At the DFT-r2SCAN level, a (11-21) slab of La3Ga5SnO14 (P321, No. 150) shows a surface energy of 1.11 J/m2.

At the r2SCAN+DMFT at 600 K with a fixed double counting, paramagnetic, with an assumed rate for phonons level, Mn2CoAl (F-43m, No. 216) shows a resistivity at 600 K by DMFT of 489 μΩ cm.

According to r2SCAN+U, NiV2O6 (P-1, No. 2) has a formation energy of -2.11 eV/atom.

According to DFT-r2SCAN, Sc2WC2 (C2/c) has a volume of 14.0 Å³/atom.

According to DFT-r2SCAN, the (118) surface of W3Mo4 (I4/mmm) has a work function of 3.95 eV.

At the Boltzmann equation in r2SCAN+rVV10 level, HfSe2S (P21/m, No. 11) shows a share of the lattice thermal conductivity that is tunnelling between modes at 300 K by the Boltzmann equation in r2SCAN of 6.96 %, a mean width of the phonons, as a share of their frequency, at 300 K by the Boltzmann equation in r2SCAN of 5.67 % and a mean lattice thermal conductivity at 300 K by the Boltzmann equation in r2SCAN of 2.02 W/(m K).

At the r2SCAN+rVV10 level, BiFeO (P2/c, No. 13) shows a largest atomic moment of 3.30 μB, a magnetisation of 0.00 T, a size of the spin polarisation at Fermi level of 0.00 % and a lead of parallel spins over the best other order of -64 meV per magnetic atom.

At the DFT-r2SCAN level, a (321) slab of MgAg5Al2 (I4/mmm, No. 139) shows a surface energy of 1.03 J/m2.

According to DFT-r2SCAN, Hf2PdAu3 (P4mm, No. 99) has a bulk modulus of 176 GPa.

At the DFT-r2SCAN level, the (011) surface of Na2PtO2 (Immm) shows a surface energy of 0.60 J/m2.

According to DFT-r2SCAN, SrGa4O7 (C2/c, No. 15) has a lattice thermal conductivity in its best direction at 300 K by the Boltzmann equation in r2SCAN of 6.41 W/(m K).

According to DFT-r2SCAN, VCo (Fd-3m, No. 227) has a magnetic moment of 0.88 μB/atom.

According to DFT-r2SCAN, Cr2F5 (C2/c, No. 15) has a density of 3.69 g/cm³, an energy above competing phases of 27 meV/atom and a cohesive energy of 4.54 eV/atom.

According to DFT-PBEsol, Sn2Te3 (P-3m1, No. 164) has a resistivity at 300 K of a square wire 8 nm wide of 47.0 μΩ cm.

At the strained cells' stresses (r2SCAN) level, Si2BP (I-42d, No. 122) shows a longitudinal modulus, as AMSET was given it of 266 GPa.

According to Meep, on r2SCAN, Co3Al2B2 (Cmmm) (gap: HSE06) has a mask's difference in best focus between two pitches of 5.5 nm and a contrast of the mask's dense lines of 97.2 %.

At the Meep, on r2SCAN with the gap of HSE06 level, Ba2GaGeN (P21/m, No. 11) shows a wire-grid extinction ratio at 248 nm of 27.8 dB and a wire-grid transmittance at 248 nm of 44 %.

At the r2SCAN+rVV10 level, RbTbCdTe3 (Cmcm, No. 63) shows a formation energy of -1.28 eV/atom.

According to DFT-r2SCAN, Cd2ZnSe3 (Imm2, No. 44) has a density of 5.47 g/cm³ and an energy above competing phases of 8 meV/atom.

According to DFT-r2SCAN, BaTaS3 (P63/mmc, No. 194) has a shear modulus of 13 GPa and a Young's modulus of 36 GPa.

At the DFT-r2SCAN level, ZrRuSi (P-62m, No. 189) shows a spin polarisation of the current, negative for the minority spin of 0.00 %, a lowest plasma frequency of any direction of 2.12 eV, a highest plasma frequency of any direction of 6.36 eV, a resistivity times mean free path of 15.3 10⁻¹⁶ Ω m², a resistivity times mean free path, along the best axis of 6.7 10⁻¹⁶ Ω m² and a resistivity times mean free path, along the worst axis of 42.5 10⁻¹⁶ Ω m².

According to strained cells' stresses (r2SCAN+rVV10), chalcopyrite CuGaTe2 (temperature: 600, carriers: electrons, doping: 19) has a longitudinal modulus, as AMSET was given it of 96 GPa.

According to DFT-r2SCAN, CsPt2P2 (I4/mmm, No. 139) has a magnetic moment of 0.00 μB/atom.

According to Meep, on r2SCAN, HfAu (P4/nmm, No. 129) has a wire-grid extinction ratio at 365 nm of 31.4 dB and a wire-grid transmittance at 365 nm of 67 %.

At the DFT-r2SCAN level, Ti3N (P63/mmc) shows a shear modulus of 36.9 GPa and a Young's modulus of 103 GPa.

At the r2SCANh level, MgSiAsP (I212121) shows a calculated band gap of 2.01 eV.

According to r2SCAN+rVV10, Li12Mg6Ga (R-3, No. 148) has a density of 1.28 g/cm³, an energy above competing phases of 36 meV/atom, a cohesive energy of 1.80 eV/atom and a states at Fermi level of 0.34 per eV per atom.

According to r2SCAN+U, RbMgNiF6 (Imma, No. 74) has a shear modulus of 32 GPa and a Young's modulus of 82 GPa.

At the DFT-r2SCAN level, InGa3Se4 (P63mc, No. 186) shows a formation energy of -0.67 eV/atom.

According to DFT-r2SCAN, a (001) slab of Pr3GaGe3 (Imm2, No. 44) has a surface energy of 0.79 J/m2.

At the DFT-HSE06 level, NaCu3Se2 (C2/m, No. 12) shows a volume of 18.8 Å³/atom.

According to DFT-HSE06, Cu3VTe2Se2 (Cmm2) (temperature: 300) has a lattice thermal conductivity along c at 300 K by the Boltzmann equation in HSE06 of 4.34 W/(m K).